diffusion of the pair of substitutional In and a vacancy on Al sites along the Σ3 (112)[1-10] symmetric tilt grain boundary in L12 Al3Sc by PBEsol (remark: not checked against measurements) → segregation energy from the same defect in bulk Al3Sc (negative if bound) -0.35 eV